{"compound": "Fe₃Ga₂", "system": "(10-11) slab, approximately 8 Å thick, with Cu on the outermost Fe sites", "method": "PBEsol", "mean nearest-neighbor separation [angstrom]": 2.427, "thickness between the outermost atoms [angstrom]": 7.530, "nearest-neighbor distance between a substituted site and the rest of the film [angstrom]": 2.445}
{"compound": "Hf₆CuZn₅", "space_group": "Immm, no. 71", "system": "(001) surface plane, 13.8-Å-thick slab", "method": "r2SCAN", "mean nearest-neighbor separation [angstrom]": 2.799, "distance between the top and bottom atomic planes of the slab [angstrom]": 11.78, "minimum nearest-neighbour distance [angstrom]": 2.734}
{"compound": "KRuO₃", "space_group": "P2₁/c, no. 14", "system": "(010) surface plane, 8.2-Å-thick slab", "method": "HSE06", "mean nearest-neighbor separation [angstrom]": 1.940, "distance between the top and bottom atomic planes of the slab [angstrom]": 8.113, "minimum nearest-neighbour distance [angstrom]": 1.706}
{"compound": "ScInS2", "system": "(11-20) film, about 7 Å thick (on the ordered crystal's own axes), with Se for the outermost S", "method": "PBEsol", "mean nearest-neighbor separation [angstrom]": 2.589, "thickness between the outermost atoms [angstrom]": 6.056, "nearest-neighbor distance between a substituted site and the rest of the film [angstrom]": 2.577}
{"compound": "V₉Ir", "space_group": "C2/m, no. 12", "system": "(010) surface plane, 4.2-Å-thick slab", "method": "r2SCAN", "mean nearest-neighbor separation [angstrom]": 2.399, "distance between the top and bottom atomic planes of the slab [angstrom]": 2.017, "minimum nearest-neighbour distance [angstrom]": 2.337}
{"compound": "VSnS₄", "space_group": "Imma, no. 74", "system": "(110) surface plane, 4.9-Å-thick slab", "method": "r2SCAN", "mean nearest-neighbor separation [angstrom]": 2.276, "distance between the top and bottom atomic planes of the slab [angstrom]": 3.195, "minimum nearest-neighbour distance [angstrom]": 2.191}
{"compound": "CaAs2", "space_group": "Pnma", "system": "(010) surface, 3.8 Å film", "method": "r2SCAN", "mean nearest-neighbor separation [angstrom]": 2.503, "distance between the top and bottom atomic planes of the slab [angstrom]": 2.340, "minimum nearest-neighbour distance [angstrom]": 2.332}
{"compound": "La₅FeAg₂", "system": "(010) slab, ~12 Å thick, indexed on the ordered crystal's axes, outermost La replaced by Y", "method": "PBEsol", "remark": "doubtful", "mean nearest-neighbor separation [angstrom]": 2.795, "nearest-neighbor distance between a substituted site and the rest of the film [angstrom]": 2.587}
{"compound": "Pt2GeBi", "space_group": "Pbcm", "system": "(010) surface, 10.9 Å film", "method": "r2SCAN", "mean nearest-neighbor separation [angstrom]": 2.587, "distance between the top and bottom atomic planes of the slab [angstrom]": 9.405, "minimum nearest-neighbour distance [angstrom]": 2.487}
{"compound": "Ti₂NbRu₃", "space_group": "P4/mmm, no. 123", "system": "(110) surface plane, 8.7-Å-thick slab", "method": "r2SCAN", "mean nearest-neighbor separation [angstrom]": 2.596, "distance between the top and bottom atomic planes of the slab [angstrom]": 6.862, "minimum nearest-neighbour distance [angstrom]": 2.496}
{"compound": "MnPt₇Ge₂", "space_group": "I4/mmm, no. 139", "system": "(100) surface plane, 3.9-Å-thick slab", "method": "r2SCAN", "mean nearest-neighbor separation [angstrom]": 2.497, "distance between the top and bottom atomic planes of the slab [angstrom]": 2.438, "minimum nearest-neighbour distance [angstrom]": 2.469}
{"compound": "CaYRh₂", "space_group": "P4/mmm, no. 123", "system": "(110) surface plane, 9.5-Å-thick slab", "method": "r2SCAN", "mean nearest-neighbor separation [angstrom]": 2.822, "distance between the top and bottom atomic planes of the slab [angstrom]": 7.521, "minimum nearest-neighbour distance [angstrom]": 2.721}
{"compound": "TaMoN", "space_group": "P4/nmm, no. 129", "system": "(110) surface plane, 6.5-Å-thick slab", "method": "r2SCAN", "mean nearest-neighbor separation [angstrom]": 2.149, "distance between the top and bottom atomic planes of the slab [angstrom]": 4.503, "minimum nearest-neighbour distance [angstrom]": 2.061}
{"compound": "Mn₂As", "system": "(110) slab, approximately 8 Å thick, with Cu on the outermost Mn sites", "method": "PBEsol", "remark": "doubtful", "mean nearest-neighbor separation [angstrom]": 2.375, "thickness between the outermost atoms [angstrom]": 6.934, "nearest-neighbor distance between a substituted site and the rest of the film [angstrom]": 2.336}
{"compound": "BaCa₂Mg₂In₂", "space_group": "R-3m, no. 166", "system": "(11-20) surface plane, 5.1-Å-thick slab", "method": "r2SCAN", "mean nearest-neighbor separation [angstrom]": 3.075, "distance between the top and bottom atomic planes of the slab [angstrom]": 3.304, "minimum nearest-neighbour distance [angstrom]": 2.862}
{"compound": "SnTeS₄", "space_group": "Pmn2₁, no. 31", "system": "two-dimensional structure, number of layers: 2", "method": "r²SCAN+D3(BJ)", "mean nearest-neighbor separation [angstrom]": 2.594, "thickness between the outermost atoms [angstrom]": 9.012, "average layer-to-layer distance [angstrom]": 5.967}
{"compound": "scheelite GdNbO₄", "system": "(001) surface plane, 11.0-Å-thick slab", "method": "PBEsol", "mean nearest-neighbor separation [angstrom]": 1.935, "distance between the top and bottom atomic planes of the slab [angstrom]": 10.08, "minimum nearest-neighbour distance [angstrom]": 1.826}
{"compound": "Rh₂CoSn", "space_group": "I4/mmm, no. 139", "system": "(100) surface plane, 4.0-Å-thick slab", "method": "PBEsol", "mean nearest-neighbor separation [angstrom]": 2.547, "distance between the top and bottom atomic planes of the slab [angstrom]": 2.777, "minimum nearest-neighbour distance [angstrom]": 2.495}
{"compound": "Nb₂NiGe₂", "space_group": "C2/m, no. 12", "system": "(100) surface plane, 8.6-Å-thick slab", "method": "r2SCAN", "mean nearest-neighbor separation [angstrom]": 2.480, "distance between the top and bottom atomic planes of the slab [angstrom]": 7.976, "minimum nearest-neighbour distance [angstrom]": 2.296}
{"compound": "CsMoO₃", "space_group": "P2₁/m, no. 11", "system": "(001) surface plane, 14.2-Å-thick slab", "method": "r2SCAN", "mean nearest-neighbor separation [angstrom]": 2.080, "distance between the top and bottom atomic planes of the slab [angstrom]": 11.62, "minimum nearest-neighbour distance [angstrom]": 1.728}
{"compound": "VNiGa", "space_group": "P6₃/mmc, no. 194", "system": "(11-20) surface plane, 8.2-Å-thick slab", "method": "r2SCAN", "mean nearest-neighbor separation [angstrom]": 2.439, "distance between the top and bottom atomic planes of the slab [angstrom]": 6.635, "minimum nearest-neighbour distance [angstrom]": 2.331}
{"compound": "Pt₄Zn₃Ga", "space_group": "I4/mmm, no. 139", "system": "(100) surface plane, 4.0-Å-thick slab", "method": "r2SCAN", "mean nearest-neighbor separation [angstrom]": 2.564, "distance between the top and bottom atomic planes of the slab [angstrom]": 2.608, "minimum nearest-neighbour distance [angstrom]": 2.526}
{"compound": "Sc6Te3SeS2", "space_group": "C2/m", "system": "(010) surface, 11.6 Å film", "method": "r2SCAN", "mean nearest-neighbor separation [angstrom]": 2.664, "distance between the top and bottom atomic planes of the slab [angstrom]": 10.37, "minimum nearest-neighbour distance [angstrom]": 2.558}
{"compound": "KAuCl₂", "space_group": "C2/m, no. 12", "system": "(100) surface plane, 4.1-Å-thick slab", "method": "PBEsol", "mean nearest-neighbor separation [angstrom]": 2.462, "minimum nearest-neighbour distance [angstrom]": 2.253}
{"compound": "Ti₂N", "space_group": "P-31m, no. 162", "system": "(10-11) surface plane, 6.5-Å-thick slab", "method": "r2SCAN", "mean nearest-neighbor separation [angstrom]": 2.012, "distance between the top and bottom atomic planes of the slab [angstrom]": 5.563, "minimum nearest-neighbour distance [angstrom]": 1.939}
{"compound": "TiW", "space_group": "Cmme, no. 67", "system": "(010) surface plane, 6.8-Å-thick slab", "method": "r2SCAN", "mean nearest-neighbor separation [angstrom]": 2.657, "distance between the top and bottom atomic planes of the slab [angstrom]": 4.558, "minimum nearest-neighbour distance [angstrom]": 2.631}
{"compound": "La5Ga2", "space_group": "Ibam", "system": "(010) surface, 15.0 Å film", "method": "r2SCAN", "mean nearest-neighbor separation [angstrom]": 3.160, "distance between the top and bottom atomic planes of the slab [angstrom]": 14.51, "minimum nearest-neighbour distance [angstrom]": 3.078}
{"compound": "In2PSb", "space_group": "Amm2", "system": "(110) surface, 3.6 Å film", "method": "PBEsol", "mean nearest-neighbor separation [angstrom]": 2.662, "distance between the top and bottom atomic planes of the slab [angstrom]": 2.780, "minimum nearest-neighbour distance [angstrom]": 2.498}
{"compound": "BaNiSi", "space_group": "P4/nmm, no. 129", "system": "(100) surface plane, 4.0-Å-thick slab", "method": "r2SCAN", "mean nearest-neighbor separation [angstrom]": 2.418, "distance between the top and bottom atomic planes of the slab [angstrom]": 2.228, "minimum nearest-neighbour distance [angstrom]": 2.237}
{"compound": "Cu2ZrSSeTe", "space_group": "C2/m", "system": "(001) surface, 21.1 Å film", "method": "HSE06", "mean nearest-neighbor separation [angstrom]": 2.447, "distance between the top and bottom atomic planes of the slab [angstrom]": 20.11, "minimum nearest-neighbour distance [angstrom]": 2.362}
{"compound": "Rb₂BaSn₂Se₄", "space_group": "C2/m, no. 12", "system": "(100) surface plane, 8.1-Å-thick slab", "method": "r2SCAN", "mean nearest-neighbor separation [angstrom]": 2.986, "distance between the top and bottom atomic planes of the slab [angstrom]": 6.614, "minimum nearest-neighbour distance [angstrom]": 2.734}
{"compound": "CdHg₃ZnTe₅", "space_group": "R3m, no. 160", "system": "(11-20) surface plane, 4.5-Å-thick slab", "method": "r2SCAN", "mean nearest-neighbor separation [angstrom]": 2.706, "distance between the top and bottom atomic planes of the slab [angstrom]": 2.890, "minimum nearest-neighbour distance [angstrom]": 2.568}